FeCo2Pt (Pmmm), (110) surface, 6.3 Å film by PBEsol => total magnetic moment per atom 1.68 μB per atom
phi-AgIn2 (I4/mcm) by PBEsol => electronic density of states near the Fermi level (within about 0.2 eV) 0.417 states/eV per atom
GaAl2Sb3 (P3m1), (11-20) slab, 6.6 Å film by PBE => valence band maximum below the vacuum level 4.80 eV
molybdenum, (110) slab, 13.4 Å film by optB86b-vdW (remark: doubtful: it includes the strain energy of another functional's geometry) => surface energy 3.23 J m-2; vs experiment: Mo (bcc, Im-3m): mean surface energy 2.2 J/m²
TiCoNi2Al2 (Amm2), (010) slab, 4.0 Å film by r2SCAN => calculated energy gap 0.00 eV
ordered In0.5Ga0.5P0.5As0.5 (R3m), (11-20) slab, 6.1 Å film by LDA => electron affinity (EA) 5.04 eV
HfZrC2 (R-3m), (10-10) surface, 4.7 Å film by PBEsol => WF 3.90 eV
C15 ScAl2, neutral aluminum monovacancy, 24-atom cell by revTPSS (remark: doubtful) => electronic density of states near the Fermi level (within about 0.4 eV) 0.692 states/eV per atom
δ′-dititanium nitride (I41/amd), neutral oxygen interstitial, 30-atom cell, Ti-rich by rSCAN (remark: doubtful: it includes the strain energy of another functional's geometry) => E_form -5.09 eV
K4HgPAs (R3m), germanium substituting for arsenic, 1 in 4 by PBEsol => calculated max. energy gap near EF 0.393 eV, calculated E_gap (HOMO-LUMO) 0.000 eV
WMo2Si6 (C222), phosphorus substituting for silicon (next to 4 Mo, 5 Si and 1 W), 1 in 24 by r2SCAN => a-axis length 4.586 Å, lattice parameter b 7.930 Å, unit cell dimension c 6.594 Å, mean distance between the dopant and its 10 nearest neighbours 2.615 Å, change in average atomic volume 0.086 %
ordered Ta0.5Nb0.5N (Cmc21), (110) slab, 8.2 Å film by vdW-DF-cx (remark: doubtful: it includes the strain energy of another functional's geometry) => surface energy 3.52 J m-2
ε-indium(II) selenide (P-6m2), mercury substituting for indium (site 2 of 2), 1 in 16 by vdW-DF-C09 (remark: doubtful: it includes the strain energy of another functional's geometry) => substitution energy 0.87 eV
ordered Mg0.5Zn0.5Al2O4 (F-43m), neutral aluminum monovacancy, 28-atom cell by PBE => total magnetization of the cell 3 μ_B, maximum local spin moment 0.389 μ_B
ZrTaC2 (R-3m) by PBE => electronic density of states near the Fermi level (within about 0.4 eV) 0.280 states/eV per atom
Fe2P-type Pt2Ge (P-62m), (10-10) surface, 5.9 Å film by PBEsol => surface energy 1.64 J m-2